According to LC-ωPBE, a threefold-coordinated Si atom with one dangling bond and three O neighbours, near the interface between SiO2 and Si0.5Ge0.5(001) strained to the Si lattice (3.6 Å into the amorphous SiO2 from interface 2, total charge 0, reaction: Si• + HF → Si-F + H) (remark: one path at one site in one model; the released atom ends up bonded, not free; not checked against measurements) has a ΔEIS vs. DB⁰ + HF(g) of -0.29 eV, a transition-state energy relative to the isolated neutral dangling bond and gas-phase HF of 0.80 eV and an energy of the separated products relative to the separated reactants of -1.07 eV.